Calculated properties

a-Sn-Ga-In-O (cation ratio Sn:Ga:In = 55:25:20) by r2SCAN+rVV10 (remark: a learned potential made the glass) -> gravimetric density 6.346 g/cm3, Young modulus 116 GPa, cation coordination number (mean) 5.57, average bond distance 2.049 Å, per-atom formation energy -1.81 eV atom⁻¹
Ni–Ir–P metallic glass (56 at.% Ni, 28 at.% Ir and 16 at.% P) by r²SCAN (remark: a learned potential made the glass) -> gravimetric density 12.63 g/cm3, mean coordination number (MCN) 11.6, average bond distance 2.530 Å, per-atom formation energy -0.0996 eV atom⁻¹
a-SiAlYO<sub>x</sub> (Si:Al:Y = 50:25:25) by r2SCAN+rVV10 (remark: a learned potential made the glass) -> gravimetric density 3.291 g/cm3, Young modulus 92.2 GPa, cation coordination number (mean) 4.73, average bond distance 1.909 Å, per-atom formation energy -3.24 eV atom⁻¹
a-LaSiAlO<sub>x</sub> (La:Si:Al = 37:33:30) by r2SCAN+rVV10 (remark: a learned potential made the glass) -> gravimetric density 4.278 g/cm3, Young modulus 84.3 GPa, cation coordination number (mean) 5.25, average bond distance 2.116 Å, per-atom formation energy -3.38 eV atom⁻¹
a-AlHfZrSiO<sub>x</sub> (Al:Hf:Zr:Si = 44:34:12:10) by r2SCAN+rVV10 (remark: a learned potential made the glass) -> gravimetric density 5.791 g/cm3, Young modulus 136 GPa, cation coordination number (mean) 5.37, average bond distance 1.964 Å, per-atom formation energy -3.42 eV atom⁻¹
amorphous Al51Si29Ca20 oxide by r2SCAN+rVV10 (remark: a learned potential made the glass) -> gravimetric density 2.808 g/cm3, Young modulus 92.6 GPa, cation coordination number (mean) 4.56, average bond distance 1.919 Å, per-atom formation energy -3.19 eV atom⁻¹
amorphous Sn38In35Ga27 oxide by r2SCAN+rVV10 (remark: a learned potential made the glass) -> gravimetric density 6.451 g/cm3, Young modulus 118 GPa, cation coordination number (mean) 5.56, average bond distance 2.066 Å, per-atom formation energy -1.82 eV atom⁻¹
a-In–Ag–Ge–Te (12 at.% In, 5 at.% Ag, 17 at.% Ge and 66 at.% Te) by r2SCAN+rVV10 (remark: a learned potential made the glass) -> gravimetric density 5.808 g/cm3, Young modulus 25.2 GPa, mean coordination number (MCN) 3.09, average bond distance 2.803 Å, per-atom formation energy -0.0485 eV atom⁻¹
a-AlNaO<sub>x</sub> (Al:Na = 74:26) by r2SCAN+rVV10 (remark: a learned potential made the glass) -> gravimetric density 2.755 g/cm3, Young modulus 102 GPa, cation coordination number (mean) 4.49, average bond distance 1.970 Å, per-atom formation energy -3.01 eV atom⁻¹
amorphous boron aluminum oxide (Al/(B+Al) = 0.4) by r2SCAN+rVV10 (remark: a learned potential made the glass) -> gravimetric density 2.398 g/cm3, Young modulus 65.0 GPa, cation coordination number (mean) 3.65, average bond distance 1.588 Å, per-atom formation energy -2.77 eV atom⁻¹
a-SiAlTiBO<sub>x</sub> (Si:Al:Ti:B = 40:31:19:10) by r2SCAN+rVV10 (remark: a learned potential made the glass) -> gravimetric density 2.721 g/cm3, Young modulus 82.0 GPa, cation coordination number (mean) 4.18, average bond distance 1.715 Å, per-atom formation energy -3.03 eV atom⁻¹
a-Sn-Zn-O (cation ratio Sn:Zn = 79:21) by r2SCAN+rVV10 (remark: a learned potential made the glass) -> gravimetric density 6.353 g/cm3, Young modulus 121 GPa, cation coordination number (mean) 5.56, average bond distance 2.054 Å, per-atom formation energy -1.71 eV atom⁻¹